compound, space group, theory, remark, result
NaBaHfBiO6, "F-43m, cubic", GGA-PBE, -, enthalpy of formation -2.2 eV per atom
Ca2TiSnO6 (calcium titanium tin oxide), "Pmm2, orthorhombic", GGA-PBE, doubtful, electron effective mass m* 1.31 m0